clean Al(111) surface, surface Al atom (bonded to 6 Al, and to C of the adsorbate; 0.6 Å above the adsorbate-free surface's top heavy atom) beside the adsorbed product of the step AlMe3 → AlMe2* + Me*, 0.91 nm⁻² coverage by PBEsol ΔSCF on r2SCAN+rVV10 geometries (remark: its lab check passed, but had no case like this; the product may have lower forms) → binding energy of the Al 2p3/2 photoemission line (zero at the Fermi level, calibrated using one measured line) 72.62 eV, E$_{B}$(Al 2p3/2) − E$_{B}$(substrate Al 2p3/2) -0.02 eV
AlN(0001), with three F for every four top Al atoms, surface Al atom (bonded to F and 3 N; 1.7 Å below the adsorbate-free surface's top heavy atom) beside intact adsorbed SiH4, coverage 1.00 per nm² by HSE06 ΔSCF on r2SCAN+rVV10 geometries (remark: its lab check passed, but had no case like this; the slab has an unscreened polarization field; the slab's own field lowers the top's lines by roughly 0.55 eV against the substrate's; its calibration, in a metal, may not carry over; a bond of the surface opens) → Al 2p3/2 core ionization energy (relative to the vacuum level of the surface with no adsorbate, calibrated using one experimental peak) 79.75 eV
hydroxylated β-Ga$_{2}$O$_{3}$(010) surface with 5.8 terminal and 5.8 bridging OH groups per nm², Al atom (in C2H6Al; bonded to 2 C, and to 3 O of the surface) of the adsorbed product of the step O-H* + AlMe3 → O-AlMe2* + CH4, 0.73 nm⁻² coverage by r2SCAN ΔSCF on r2SCAN+rVV10 geometries (remark: its lab check passed, but had no case like this; its calibration, in a metal, may not carry over; the product may have lower forms) → Al 2p3/2 core ionization energy (relative to the vacuum level of the surface with no adsorbate, calibrated using one experimental peak) 77.68 eV
α-Al$_{2}$O$_{3}$(0001) with mixed termination after chlorination, 5.1 terminal Cl and 5.1 bridging OH per square nanometre, surface Al atom (bonded to 3 O and Cl, and to O of the adsorbate; 1.8 Å below the adsorbate-free surface's top heavy atom) beside the adsorbed product of the step O-H* + AlMe2(OiPr) → O-AlMe(OiPr)* + CH4, 0.73 nm⁻² coverage by PBEsol ΔSCF on r2SCAN+rVV10 geometries (remark: its lab check passed, but had no case like this; its calibration, in a metal, may not carry over; the product may have lower forms) → Al 2p3/2 core ionization energy (relative to the vacuum level of the surface with no adsorbate, calibrated using one experimental peak) 81.32 eV